Crystal	Symmetry	Case	Method	Result
Pt6GaSn	Fm-3m	at 3 GPa	r²SCAN	lattice parameter a 7.912 Å; density ρ 18.23 g/cc; mean nearest-neighbor separation 2.797 Å; shortest center-to-vertex distance in the Pt coordination polyhedron 2.797 Å; maximum first-shell Pt–neighbour separation r_max 2.797 Å; (V − V_0)/V_0 -1.244 %
discandium carbide	P-3m1	-1.5% biaxial strain in the (0001) plane	r²SCAN	lattice parameter a 3.273 Å; cell length c 5.677 Å; density ρ 3.214 g/cc; mean nearest-neighbor separation 2.261 Å; shortest center-to-vertex distance in the Sc coordination polyhedron 2.261 Å; maximum first-shell Sc–neighbour separation r_max 2.261 Å
InTe2	P-3m1	-	PBEsol	lattice parameter a 4.328 Å; cell length c 5.431 Å; density ρ 6.974 g/cc; mean nearest-neighbor separation 2.987 Å
Mn3Co4	I4/mmm	-	r²SCAN	lattice parameter a 2.852 Å; cell length c 20.10 Å; density ρ 8.137 g/cc; mean nearest-neighbor separation 2.438 Å; closest interatomic contact involving cobalt 2.380 Å
WMo3S6Se2	Imm2	-	r²SCAN+D3(BJ)	lattice parameter a 3.204 Å; unit cell dimension b 25.08 Å; cell length c 5.543 Å; density ρ 6.131 g/cc; mean nearest-neighbor separation 2.420 Å; shortest center-to-vertex distance in the S coordination polyhedron 2.387 Å
Rh3PtCu4	P2/m	-	r²SCAN	lattice parameter a 5.339 Å; unit cell dimension b 2.681 Å; cell length c 7.259 Å; density ρ 12.11 g/cc; mean nearest-neighbor separation 2.583 Å; conventional unit-cell parameter β 90.23 °
C3H4I2O2	P21/c	at 0.5 GPa	HSE06+D3	lattice parameter a 12.66 Å; unit cell dimension b 6.505 Å; cell length c 8.732 Å; density ρ 3.076 g/cc; mean nearest-neighbor separation 1.290 Å; shortest center-to-vertex distance in the I coordination polyhedron 2.129 Å
Rh5Co	P4/mmm	-	PBEsol	lattice parameter a 2.660 Å; cell length c 11.06 Å; density ρ 12.17 g/cc; mean nearest-neighbor separation 2.608 Å
MgHf3N4	Pm-3m	-	r²SCAN	lattice parameter a 4.486 Å; density ρ 11.33 g/cc; mean nearest-neighbor separation 2.243 Å
ScPb2TaO6	I4/m	at 6 GPa	HSE06	lattice parameter a 5.638 Å; cell length c 8.120 Å; density ρ 9.474 g/cc; mean nearest-neighbor separation 2.111 Å
CsScMnBr6	P312	-	HSE06	lattice parameter a 6.975 Å; cell length c 8.215 Å; density ρ 3.417 g/cc; mean nearest-neighbor separation 2.776 Å
Mg3Sn3Se2Te4	C2/m	+2% uniaxial strain along [001]	HSE06	lattice parameter a 18.53 Å; unit cell dimension b 4.258 Å; cell length c 8.811 Å; density ρ 5.405 g/cc; mean nearest-neighbor separation 2.896 Å; shortest center-to-vertex distance in the Te coordination polyhedron 2.932 Å
MgCo2BiO6	R3	-3% biaxial strain in the (0001) plane	r²SCAN	lattice parameter a 5.024 Å; cell length c 13.46 Å; density ρ 7.573 g/cc; mean nearest-neighbor separation 1.923 Å; shortest center-to-vertex distance in the Mg coordination polyhedron 2.038 Å; maximum first-shell Mg–neighbour separation r_max 2.097 Å
bromoform (CHBr3)	P63	at 8 GPa	HSE06+D3	lattice parameter a 5.785 Å; cell length c 6.086 Å; density ρ 4.758 g/cc; mean nearest-neighbor separation 1.569 Å; shortest center-to-vertex distance in the C coordination polyhedron 1.079 Å; maximum first-shell C–neighbour separation r_max 1.079 Å
NbCo2	P63/mmc	-	PBEsol	lattice parameter a 4.712 Å; cell length c 7.651 Å; density ρ 9.518 g/cc; mean nearest-neighbor separation 2.475 Å; shortest center-to-vertex distance in the Nb coordination polyhedron 2.749 Å; maximum first-shell Nb–neighbour separation r_max 2.896 Å
Ir5Ni3	I-4m2	-2.4% biaxial strain in the (001) plane	r²SCAN	lattice parameter a 3.622 Å; cell length c 15.46 Å; density ρ 18.63 g/cc; mean nearest-neighbor separation 2.563 Å; shortest center-to-vertex distance in the Ni coordination polyhedron 2.561 Å; maximum first-shell Ni–neighbour separation r_max 2.720 Å